First-principles data

| formula | symmetry | case | theory | remark | result |
|---|---|---|---|---|---|
| hafnon (HfSiO$_4$) | - | substitutional N on the O site, total spin moment of 1 μB in the +2 charge state and 0 μB in the +1 charge state, with a metastable structure in the +1 charge state | r2SCAN meta-GGA | one charge is never the lowest (negative U); the same atoms are lower as another defect; this method missed its lab check | ε(2+/+) − E$_v$ 0.64 eV; E$_c$ − ε(2+/+) 5.35 eV |
| A-type La$_2$O$_3$ | - | substitutional C on the La site, total spin moment of 1 μB in the -4 charge state and 0 μB in the -5 charge state | DD-r²SCAN | the same atoms are lower as another defect; an unsure charge correction | ε(4−/5−) − E$_v$ 4.92 eV; E$_c$ − ε(4−/5−) 1.11 eV |
| alpha-Al$_2$O$_3$ | - | Fe interstitial defect, total spin moment of 1 μB in the -1 charge state and 2 μB in the -2 charge state | HSE06 hybrid DFT | one charge is never the lowest (negative U); the spin is unsure | ε(−/2−) − E$_v$ 7.14 eV; E$_c$ − ε(−/2−) 0.98 eV |
| m-ZrO$_2$ | - | substitutional Pt on the Zr site, total spin moment of 0 μB in the 0 charge state and 1 μB in the -1 charge state | HSE06 hybrid DFT | one charge is never the lowest (negative U) | ε(0/−) − E$_v$ 3.34 eV; E$_c$ − ε(0/−) 1.95 eV |
| zinc-blende GaP | F$\bar{4}$3m | Ga antisite on the P site, total spin moment of 2 μB in the 0 charge state and 1 μB in the -1 charge state | r2SCAN meta-GGA | the spin is unsure; this method missed its lab check | ε(0/−) − E$_v$ 0.61 eV; E$_c$ − ε(0/−) 1.24 eV |
| wurtzite GaN | - | As–N complex (As$_{\mathrm{N}}$–N$_{\mathrm{i}}$), total spin moment of 1 μB in the +2 charge state and 0 μB in the +1 charge state | HISS | it has rearranged away from the named sites; one charge is never the lowest (negative U); the pair isn't bound at some charges; this method missed its lab check | ε(2+/+) − E$_v$ 1.44 eV; E$_c$ − ε(2+/+) 2.62 eV |
| 4H-SiC | P63mc | N on C's site next to S on C's site, in its lowest form at each charge | HSE06 hybrid DFT | the pair may not be bound; its two charges lie on unlike sites or axes; not checked against measurements | ε(2+/+) − E$_v$ 2.01 eV; d(E$_T$ − E$_V$)/dp, +2/+1 level 8 meV/GPa; pressure coefficient of the (+2/+1) transition level relative to the conduction band, as depth below the CBM -6 meV/GPa |
| diamond cubic Si | Fd$\bar{3}$m | S–vacancy pair (S$_{\mathrm{Si}}$–Va$_{\mathrm{Si}}$), lowest formation energy configuration for each q | DD-r²SCAN | the spin is unsure | ε(+/0) − E$_v$ 0.58 eV; d(E$_T$ − E$_V$)/dp, +1/0 level -47 meV/GPa; pressure coefficient of the (+1/0) transition level relative to the conduction band, as depth below the CBM 30 meV/GPa |
| cubic Sc2O3 | Ia-3 | Mg on Sc's site next to a vacancy of O, in its lowest form at each charge | r2SCAN meta-GGA | not checked against measurements | ε(0/−) − E$_v$ 3.91 eV; d(E$_T$ − E$_V$)/dp, 0/-1 level 5 meV/GPa; pressure coefficient of the (0/-1) transition level relative to the conduction band, as depth below the CBM 3 meV/GPa |
| Fe dissolved interstitially in a-SiCN:H with 39% H | - | most stable site in each amorphous cell, cell-averaged | r2SCAN meta-GGA | not checked against measurements; the glass is a bond-switching model | ε(2+/+) − E$_v$ 0.79 eV; ε(+/0) − E$_v$ 1.26 eV; ε(0/−) − E$_v$ 2.57 eV |
| ZnTe | F-43m | Ni on Zn's site, net spin 2 μB at charge 0 and 1 μB at charge -1 | HISS | this method missed its lab check | ε(0/−) − E$_v$ 1.06 eV; E$_c$ − ε(0/−) 1.57 eV |
| w-AlN | - | Li–Si complex (Li$_{\mathrm{Al}}$–Si$_{\mathrm{Al}}$), lowest formation energy configuration for each q | DD-r²SCAN | not checked against measurements | ε(0/−) − E$_v$ 1.89 eV; d(E$_T$ − E$_V$)/dp, 0/-1 level -1 meV/GPa; pressure coefficient of the (0/-1) transition level relative to the conduction band, as depth below the CBM 45 meV/GPa |